Computed values

gaseous Co(C13H15)2 (C13H15 has SMILES CC(C)(C)[c-]1ccc2ccccc21), from the crystal with space group P21/c, 2 formula units per primitive cell by r²SCAN on an unrelaxed geometry taken from a crystal → energy of the S = 3/2 state relative to the S = 1/2 state 103 kJ/mol, energy of the S = 5/2 state relative to the S = 1/2 state 404 kJ/mol